Calculated properties

Compound & System & Theory & Remark & Result \\
\hline
the gas-phase ligand exchange Rh(hfac)(CO)2 + SiH3N(CH3)2 → Rh(N(CH3)2)(CO)2 + SiH3OC(CF3)(CHC(CF3)(O)) & hfac: hexafluoroacetylacetonate & collision-limit rate theory on ωB97M-V//ωB97X-D3(BJ) & not checked against measurements; no saddle was found, and the real rate may be far lower & upper limit to log10 of the reaction efficiency k/k$_{coll}$ at 100 °C (high-pressure limit) -20.3; upper limit to log10 of the reaction efficiency k/k$_{coll}$ at 200 °C (high-pressure limit) -15.8; upper limit to log10 of the reaction efficiency k/k$_{coll}$ at 300 °C (high-pressure limit) -12.9; upper limit to log10 of the reaction efficiency k/k$_{coll}$ at 400 °C (high-pressure limit) -10.8 \\
gas-phase ligand exchange ZnCl2 + Al(N(CH3)2)3 → Zn(N(CH3)2)Cl + Al(N(CH3)2)2Cl & - & collision-limit rate theory on ωB97M-V//ωB97X-D3(BJ) & not checked against measurements; no saddle was found, and the real rate may be far lower; the pair may be trapped as a complex & upper limit to log10 of the reaction efficiency k/k$_{coll}$ at 100 °C (high-pressure limit) -2.7; upper limit to log10 of the reaction efficiency k/k$_{coll}$ at 200 °C (high-pressure limit) -1.7; upper limit to log10 of the reaction efficiency k/k$_{coll}$ at 300 °C (high-pressure limit) -1.1; upper limit to log10 of the reaction efficiency k/k$_{coll}$ at 400 °C (high-pressure limit) -0.7 \\
homogeneous gas-phase protolytic reaction between WH$_{3}$Cl$_{2}$ and H$_{2}$ producing WH$_{4}$Cl and HCl & - & collision-limit rate theory on ωB97M-V//ωB97X-D3(BJ) & this method missed its lab check on rates; no saddle was found, and the real rate may be far lower; a second search found a slower path, over a saddle; strong spin-orbit coupling is left out & upper limit to log10 of the reaction efficiency k/k$_{coll}$ at 100 °C (high-pressure limit) -18.3; upper limit to log10 of the reaction efficiency k/k$_{coll}$ at 200 °C (high-pressure limit) -14.2; upper limit to log10 of the reaction efficiency k/k$_{coll}$ at 300 °C (high-pressure limit) -11.6; upper limit to log10 of the reaction efficiency k/k$_{coll}$ at 400 °C (high-pressure limit) -9.8 \\
the gas-phase protolysis ScCp2Cl + CH3CH2OH → Sc(CH3CH2O)Cp2 + HCl & - & collision-limit rate theory on ωB97M-V//ωB97X-D3(BJ) & this method missed its lab check on rates; no saddle was found, and the real rate may be far lower & upper limit to log10 of the reaction efficiency k/k$_{coll}$ at 100 °C (high-pressure limit) -8.8; upper limit to log10 of the reaction efficiency k/k$_{coll}$ at 200 °C (high-pressure limit) -7.4; upper limit to log10 of the reaction efficiency k/k$_{coll}$ at 300 °C (high-pressure limit) -6.5; upper limit to log10 of the reaction efficiency k/k$_{coll}$ at 400 °C (high-pressure limit) -5.8 \\
homogeneous gas-phase protolytic reaction between Nb(NH$_{2}$)$_{3}$F$_{2}$ and NH$_{3}$ producing Nb(NH$_{2}$)$_{4}$F and HF & - & collision-limit rate theory on ωB97M-V//ωB97X-D3(BJ) & this method missed its lab check on rates; no saddle was found, and the real rate may be far lower & upper limit to log10 of the reaction efficiency k/k$_{coll}$ at 100 °C (high-pressure limit) -14.6; upper limit to log10 of the reaction efficiency k/k$_{coll}$ at 200 °C (high-pressure limit) -11.6; upper limit to log10 of the reaction efficiency k/k$_{coll}$ at 300 °C (high-pressure limit) -9.6; upper limit to log10 of the reaction efficiency k/k$_{coll}$ at 400 °C (high-pressure limit) -8.1 \\
gas-phase ligand exchange NiH(tmeda)Cl + SiH4 → NiH2(tmeda) + SiH3Cl & tmeda: tetramethylethylenediamine & collision-limit rate theory on ωB97M-V//ωB97X-D3(BJ) & not checked against measurements; no saddle was found, and the real rate may be far lower; a ground state's spin is unsure; needs a change of spin, so may be far slower; a second search found a slower path, over a saddle & log10 of an upper bound on the reaction probability per collision (100 °C, triplet path, high-pressure limit) -9.0; log10 of an upper bound on the reaction probability per collision (200 °C, triplet path, high-pressure limit) -7.1; log10 of an upper bound on the reaction probability per collision (300 °C, triplet path, high-pressure limit) -5.9; log10 of an upper bound on the reaction probability per collision (400 °C, triplet path, high-pressure limit) -5.1 \\
the gas-phase ligand exchange Hf(CH3O)4 + Zn(C2H5)2 → Hf(C2H5)(CH3O)3 + Zn(C2H5)(CH3O) & - & collision-limit rate theory on ωB97M-V//ωB97X-D3(BJ) & not checked against measurements; no saddle was found, and the real rate may be far lower & upper limit to log10 of the reaction efficiency k/k$_{coll}$ at 100 °C (high-pressure limit) -13.6; upper limit to log10 of the reaction efficiency k/k$_{coll}$ at 200 °C (high-pressure limit) -10.4; upper limit to log10 of the reaction efficiency k/k$_{coll}$ at 300 °C (high-pressure limit) -8.3; upper limit to log10 of the reaction efficiency k/k$_{coll}$ at 400 °C (high-pressure limit) -6.8 \\
protolytic cleavage of a ligand from InF$_{3}$ by (CH$_{3}$)$_{3}$CNH$_{2}$ yielding In((CH$_{3}$)$_{3}$CNH)F$_{2}$ and HF in the gas phase & - & collision-limit rate theory on ωB97M-V//ωB97X-D3(BJ) & this method missed its lab check on rates; no saddle was found, and the real rate may be far lower; the pair may be trapped as a complex & upper limit to log10 of the reaction efficiency k/k$_{coll}$ at 100 °C (high-pressure limit) -3.2; upper limit to log10 of the reaction efficiency k/k$_{coll}$ at 200 °C (high-pressure limit) -2.7; upper limit to log10 of the reaction efficiency k/k$_{coll}$ at 300 °C (high-pressure limit) -2.5; upper limit to log10 of the reaction efficiency k/k$_{coll}$ at 400 °C (high-pressure limit) -2.2 \\